Simulation summary

At the DFT (r2SCAN) level, yttrium oxyfluoride (space group P4222) shows a net magnetic moment of 0.0 μB per atom. According to DFT (r2SCAN), yttrium nickel silicide (YNi2Si3) (space group I4/mmm) has a net magnetic moment of 0.0 μB per atom. According to DFT (r2SCAN), AcB4O6N (space group Pmn21) has a net magnetic moment of 0.0 μB per atom. At the DFT (PBE) level, CuAl4Sb3Te2 (space group C2) shows a net magnetic moment of 0.0 μB per atom. According to DFT (r2SCAN), lithium calcium oxide (Li4Ca3O5) (space group R-3m) has a net magnetic moment of 0.0 μB per atom. At the r²SCAN+rVV10 level, thallium erbium bromide (Tl3ErBr6) (space group C2) (remark: 4f moments left out) shows a net magnetic moment of 0.0 μB per atom. At the DFT (r2SCAN) level, layered perovskite NaYTiO4 (space group Pbcm) shows a net magnetic moment of 0.0 μB per atom. According to DFT (PBEsol), potassium calcium bismuth oxide (KCaBi2O6) (space group Pmc21) has a net magnetic moment of 0.0 μB per atom. According to DFT (r2SCAN), sodium scandium selenide (NaScSe2) (space group R-3m) has a net magnetic moment of 0.0 μB per atom. According to r²SCAN+rVV10, Ba2SbH (space group P4/nmm) has a net magnetic moment of 0.0 μB per atom. According to optB88-vdW, Sc2CCl2 (space group R-3m) has a net magnetic moment of 0.0 μB per atom. According to DFT (r2SCAN), nickel gallium germanide (NiGaGe) (space group F-43m) has a net magnetic moment of 0.0 μB per atom. According to DFT (r2SCAN), DyNiPt3Al5 intermetallic (space group Cm) (remark: 4f moments left out) has a net magnetic moment of 0.0 μB per atom. At the DFT (PBE) level, CaC2-type lutetium dicarbide (space group I4/mmm) shows a net magnetic moment of 0.0 μB per atom. According to DFT (r2SCAN), LaPd3 intermetallic (space group P63/mmc) has a net magnetic moment of 0.0 μB per atom. At the r²SCAN+rVV10 level, Li3N (space group Pm-3m) shows a net magnetic moment of 0.0 μB per atom. According to DFT (PBE), lanthanum rhodium zinc germanide (LaRh6ZnGe3) (space group P-6m2) has a net magnetic moment of 0.0 μB per atom. According to DFT (r2SCAN), scandium ruthenium germanide (Sc4Ru7Ge6) (space group Im-3m) has a net magnetic moment of 0.0 μB per atom. According to DFT (r2SCAN), AgLaOS (space group P4/nmm) has a net magnetic moment of 0.0 μB per atom. At the r²SCAN+rVV10 level, RaAc2Pd2Pt intermetallic (space group Cmcm) shows a net magnetic moment of 0.0 μB per atom. At the DFT (r2SCAN) level, double perovskite Ca2AlTaO6 shows a net magnetic moment of 0.0 μB per atom. At the DFT (r2SCAN) level, calcium platinum arsenide (Ca5Pt2As) (space group I4/mcm) shows a net magnetic moment of 0.0 μB per atom. At the DFT (r2SCAN) level, Cs3Mg2F7 (space group I4/mmm) shows a net magnetic moment of 0.0 μB per atom. At the DFT (r2SCAN) level, MnGa4 intermetallic (space group Im-3m) shows a net magnetic moment of 0.0 μB per atom.